Simulation summary

crystal  symmetry  method  bulk modulus [GPa]
strontium lead titanium oxide SrPbTi₂O₆  Fm3̄m  RPBE  159
NiPtGeSi  Pm  PET-OMat-S (machine-learned potential)  142